Calculated properties

[vdW-DF-cx] MoNb3 (space group Cmcm): electronic DOS in a window of about ±0.2 eV centered on the Fermi energy = 1.026 states/eV per atom